Computed values

Crystal & System & Theory & Remark & EB(C 1s) (EF = 0, calibrated to one experimental line) [eV] \\
\hline
pristine copper (111) substrate & C atom (bonded to 3 H and Al, and to Cu of the surface) of intact adsorbed AlMe3, coverage 1.14 per nm² & PBEsol ΔSCF on r2SCAN+rVV10 geometries & its lab check passed, but had no case like this & 283.51 \\